Simulation summary

HSE06 ΔSCF on r2SCAN+rVV10 geometries run on HfO2(-111) (monoclinic, hydroxylated, 2.3 terminal OH nm⁻² + 2.3 bridging OH nm⁻²), surface Hf atom (bonded to 6 O, and to O of the adsorbate; 1.9 Å below the adsorbate-free surface's top heavy atom; one of 2 alike) beside intact adsorbed tricarbonyl(2,3-dimethylbutadiene)ruthenium, areal coverage of 0.76 per square nanometer (remark: its lab check passed, but had no case like this; less sure for a transition metal in a compound) finished: core-level Hf 4f7/2 binding-energy shift (relative to the substrate's own line) = 0.18 eV